DFT results

HSE predicts that a Ge atom (bonded to 3 Ge at 2.42 to 2.47 Å; 0.0 Å from the defect's centre; 0.8 Å into the Ge from the interface) at a Ge dangling bond (backed by three Ge) (charge 0; spin moment 1 μB; 0.8 Å into the Ge from the interface) in a stack of GeO2/Ge(001) interface (remark: one small model of the interface) has a ground-state IAO charge of Ge of 0.02 e.